{"compound": "Cs2NbF6", "space_group": "P-3m1, #164", "method": "HSE06 hybrid DFT", "birefringence at 193 nm from the HSE06 band structure": 0.015, "refractive index n at 193 nm from the HSE06 band structure": 1.67}
{"compound": "GdBiV2O8", "space_group": "I-4m2", "method": "HSE06 hybrid DFT", "birefringence at 193 nm from the HSE06 band structure": 0.029, "refractive index n at 193 nm from the HSE06 band structure": 2.44}
{"compound": "MnGeF6", "space_group": "Fm-3m", "method": "HSE06 hybrid DFT", "birefringence at 193 nm from the HSE06 band structure": 0.063, "refractive index n at 193 nm from the HSE06 band structure": 1.54}
{"compound": "Rb2KCrCl6", "space_group": "Fm-3m, #225", "method": "HSE06 hybrid DFT", "birefringence at 193 nm from the HSE06 band structure": 0.015, "refractive index n at 193 nm from the HSE06 band structure": 2.13}
{"compound": "Gd2Zr2O7", "space_group": "Fd-3m", "method": "HSE06 hybrid DFT", "birefringence at 193 nm from the HSE06 band structure": 0.002, "refractive index n at 193 nm from the HSE06 band structure": 2.71}
{"compound": "CaMnPF", "space_group": "P4/nmm", "method": "HSE06 hybrid DFT", "birefringence at 193 nm from the HSE06 band structure": 0.926, "refractive index n at 193 nm from the HSE06 band structure": 1.96}
{"compound": "Ca2V3O8", "space_group": "C2/m, #12", "method": "HSE06 hybrid DFT", "birefringence at 193 nm from the HSE06 band structure": 0.219, "refractive index n at 193 nm from the HSE06 band structure": 2.17}
{"compound": "Ti2GeO6", "space_group": "P-31m, #162", "method": "HSE06 hybrid DFT", "birefringence at 193 nm from the HSE06 band structure": 0.131, "refractive index n at 193 nm from the HSE06 band structure": 2.02}
{"compound": "Rb3MnF7", "space_group": "P4/mbm, #127", "method": "HSE06 hybrid DFT", "birefringence at 193 nm from the HSE06 band structure": 0.038, "refractive index n at 193 nm from the HSE06 band structure": 1.95}